the reaction CH3OH* → CH3O* + H* on Al-terminated NiAl(100) by RPBE//rev-vdW-DF2 (remark: not checked against measurements) → reaction energy at infinite separation of the adsorbed species -1.35 eV
Ru(10-10) with its terrace covered by 1.1 F per nm², etch step *RuO2 + *F → RuO2F(g) (the Ru is an adatom, and takes F from the terrace), 0.92 nm² cell by rev-vdW-DF2//r2SCAN+rVV10 (remark: not checked against measurements; its electronic state is in doubt; r2SCAN+rVV10's magnetism here may be an artefact; the open-shell product is less sure) → net reaction energy after product desorption 6.33 eV, desorption energy of the volatile product 5.85 eV
reaction Ti(N(CH3)2)3(Cp)* → Ti(N(CH3)2)3* + (Cp)* on Si/Ti-terminated C54-TiSi2(131) (axes a < b < c) by RPBE//rev-vdW-DF2 (remark: this method puts whole depositions too far uphill; an adsorbate's ring lies on the surface, and has nearly left its metal) → reaction energy at infinite separation of the adsorbed species -2.58 eV
reaction AlH(CH₃)₂* → AlH(CH₃)* + CH₃* on Al/Co-terminated CoAl(110) precovered with 6.6 Cl per nm², 0.91 nm² cell by optB88-vdW//rev-vdW-DF2 (remark: this method puts whole depositions too far uphill; a bond is so stretched that an adsorbate may be little more than its pieces; an adsorbed state may be short-lived) → reaction energy at infinite separation of the adsorbed species -0.09 eV
bare (110) surface of GaSb, etch step *SbH2 + *SbH → *Sb + SbH3(g) (SbH3 forming from SbH2 and a neighbouring SbH; once the site has reacted with 3 HCl), 1.58 nm² cell by rev-vdW-DF2//r2SCAN+rVV10 (remark: not checked against measurements; other bonds change too; the initial surface may have a lower form) → ΔEr (final state: separated products) 1.36 eV, reaction energy (to the separated products, at the best site found) 0.69 eV, reaction energy, products adsorbed (before desorption) 0.91 eV
surface reaction CH₃NCH_ads → CH₂NCH_ads + H_ads on single-crystal Pt(111) by rev-vdW-DF2 (remark: not checked against measurements) → reaction energy at infinite separation of the adsorbed species 0.25 eV
the reaction SiH2Br2* → SiHBr2* + H* on Si-terminated HfSi(210) (axes b < c < a) by r2SCAN+rVV10//rev-vdW-DF2 (remark: not checked against measurements) → reaction energy at infinite separation of the adsorbed species -0.12 eV
(0001)-oriented β-Si₃N₄ capped with Cl and NH at respective areal densities of 6.0 and 6.0 per nm², etch step (*N)2SiCl2 + HCl(g) → (*N)SiCl3 + *NH (HCl breaking the Si-N back bond; once the site has reacted with 1 HCl; the site also has a dative bond to *NH2), 1.50 nm² cell by RPBE//r2SCAN+rVV10 (remark: not checked against measurements; includes the relief of any strain from the step before; other bonds change too) → ΔE (separated reactants → product) -1.41 eV
elementary step CH₃C(CH₂)N* → CH₃CN* + CH₂* over the Si termination of CoSi₂(111) in the presence of preadsorbed cobalt (2.7 atoms/nm²), 1.12 nm² cell by RPBE//rev-vdW-DF2 (remark: not checked against measurements) → reaction energy at infinite separation of the adsorbed species 0.59 eV
the reaction CO* → C* + O* on Mo(110) precovered with 10.7 F per nm², 1.12 nm² cell by r2SCAN+rVV10//rev-vdW-DF2 (remark: not checked against measurements; the layer rearranges into a higher form than its reference, and a lower one may exist; the layer has a lower arrangement that the search missed) → reaction energy at infinite separation of the adsorbed species -2.06 eV
Ga₂O₃ in non-crystalline form, reaction Ga-O + HBr → Ga-Br + H-O of one molecule with one Ga-O bond, lowest found in a search over such bonds by r2SCAN+rVV10 (remark: this method missed its lab check on reaction energies; a learned potential made the glass; the search is unsure in glasses with a metal; the attacked bond doesn't fully break) → ΔEr with respect to the isolated gas molecule and the empty glass host (exothermic if < 0) -1.68 eV
hydrogenated a-SiC containing 42 atom % H (Si₄₀C₄₄H₆₀ supercell), reaction Si-H + CH3OH → Si-OCH3 + H2 of one molecule with one Si-H bond, at one 1.5 Å bond picked for a low transition state and for a low product, with the attacked Si bonded to 1 H and 3 C, and the leaving H to 1 Si by r2SCAN on r2SCAN+rVV10 geometries (remark: the same calculation in r2SCAN+rVV10 missed its lab check on reaction energies; the glass is a bond-switching model) → reaction energy (relative to the gas-phase molecule and pristine glass, by-product in the gas phase, negative if exothermic) -0.78 eV